## rhombohedral AuIn₄Sb in R3̄m, no. 166, (112̄0) face, thickness t = 4.6 Å
DFT (r2SCAN) results
surface energy γ: 0.47 J m⁻²

## orthorhombic CaGa₂Al in Pnma, no. 62, (0 0 1) face, thickness t = 11.2 Å
hybrid DFT (HSE06) results
remark: doubtful: it includes the strain energy of another functional's geometry
surface energy γ: 0.92 J m⁻²

## D4 AgSbTe₂, (1 1 0) face, thickness t = 12.0 Å
hybrid DFT (HSE06) results
remark: doubtful: it includes the strain energy of another functional's geometry
surface energy γ: 0.12 J m⁻²

## ceria (CeO₂), (1 1 1) face, thickness t = 12.5 Å
hybrid DFT (HSE06) results
surface energy γ: 0.78 J m⁻²
measured: CeO2 (Fm-3m): mean surface energy 1.16 J/m² (surface enthalpy, anhydrous surface, averaged over facets, calorimetry on nanoparticles)

## tetragonal Mg₂AuSn in P4/mmm, no. 123, (1 1 0) face, thickness t = 9.2 Å
DFT (PBEsol) results
surface energy γ: 0.76 J m⁻²

## Nb3Cr in Fm-3m, (110) surface, 9.0 Å film
hybrid DFT (HSE06) results
remark: doubtful: it includes the strain energy of another functional's geometry
surface energy γ: 2.37 J m⁻²

## tetragonal Pd₄Au₅ in I4/mmm, no. 139, (1 0 0) face, thickness t = 8.5 Å
DFT (r2SCAN) results
surface energy γ: 1.57 J m⁻²

## Ru2Si in Pnma, (010) surface, 8.0 Å film
hybrid DFT (HSE06) results
remark: doubtful: it includes the strain energy of another functional's geometry
surface energy γ: 2.47 J m⁻²

## tetragonal LaRuNiAs₂ in P4/nmm, no. 129, (1 0 0) face, thickness t = 8.5 Å
BEEF-vdW results
remark: doubtful: it includes the strain energy of another functional's geometry
surface energy γ: 1.22 J m⁻²

## Sc3Ru2Pt in P4/mmm, (110) surface, 9.1 Å film
HSEsol results
remark: doubtful: it includes the strain energy of another functional's geometry
surface energy γ: 2.17 J m⁻²

## monoclinic RbAg₃Te₂ in C2/m, no. 12, (1 1 0) face, thickness t = 13.0 Å
hybrid DFT (HSE06) results
remark: doubtful: it includes the strain energy of another functional's geometry
surface energy γ: 0.23 J m⁻²

## LaZnAsN in R3m, (11-20) surface, 4.0 Å film
AM05 results
remark: doubtful: it includes the strain energy of another functional's geometry
surface energy γ: 0.82 J m⁻²